Computed values

Task: estimate the MACE-MPA-0 (machine-learned potential) result for rhombohedral Cd2Pb3SeTe4 [R-3m].
Answer: bulk modulus B0 42 GPa

Task: estimate the GGA-PBEsol result for monoclinic Sn3Ge3Se2STe3 [Cm].
Answer: bulk modulus B0 43 GPa

Q: What does PET-MAD-S 1.6 (machine-learned potential) give for tetragonal Ge2SnN4 [I-42d]?
A: The bulk modulus B0 is 170 GPa.

Q: What does GGA-PBE give for orthorhombic W2MoO9 [Cmmm]?
A: The bulk modulus B0 is 172 GPa.

Q: What does PET-MAD-S 1.6 (machine-learned potential) give for In5AsSb4 [I-4m2]?
A: The bulk modulus B0 is 46 GPa.

Task: estimate the PET-OMAD-S (machine-learned potential) result for monoclinic Al2InSc4N7 [Cm].
Answer: bulk modulus B0 205 GPa

Q: What does SevenNet-0 (machine-learned potential) give for Ba3Zr2SnO9 [Cmmm]?
A: The bulk modulus B0 is 148 GPa.

Task: estimate the MACE-MPA-0 (machine-learned potential) result for orthorhombic Cu2Zn3Ca [Cmmm].
Answer: bulk modulus B0 65 GPa

Q: What does GFN1-xTB (tight binding) give for CuPt-ordered InAlP2 [R3m]?
A: The bulk modulus B0 is 68 GPa.

Task: estimate the MACE-MPA-0 (machine-learned potential) result for CaSi4 [Fmmm] (remark: doubtful).
Answer: bulk modulus B0 73 GPa

Task: estimate the MACE-MPA-0 (machine-learned potential) result for VReB4 [P-6m2].
Answer: bulk modulus B0 252 GPa

Task: estimate the EAM (force field) result for L1₂-ordered Pd3Ag.
Answer: bulk modulus B0 172 GPa